DFT results

DFT-PBEsol run on Ir3Cu in #187 finished: mass density = 19.57 g cm⁻³, mean NN distance = 2.647 angstrom, cell length a = 2.694 angstrom, c-axis lattice parameter = 8.642 angstrom, Ir-site bond length averaged over the 12 nearest neighbours = 2.683 angstrom
PW91 run on elemental lead (Pb) in #141 finished: density of electronic states g(E) within roughly 0.2 eV on either side of the Fermi level = 0.643 states/eV per atom
DFT-PBEsol run on MgRu2 in #227 finished: net spin moment = 0.29 Bohr magnetons per atom
DFT-HSE06 run on InAl2NAs2 in I-4m2 finished: calculated band-gap energy = 0.33 eV